Calculated properties

Q: What does DFT-PBEsol give for YSc4InN6 [P3m1, #156] (remark: without LO-TO splitting)?
A: The maximum zone-center phonon frequency (no LO-TO splitting) is 620 1/cm.